DFT results

| Compound | Symmetry | Method | Remark | Energy of mixing from VPd3 and VCu3 in the I4/mmm structure [meV/atom] |
|---|---|---|---|---|
| Pd2CuV | F222 | optB86b-vdW | doubtful: it includes the strain energy of another functional's geometry | -40.39 |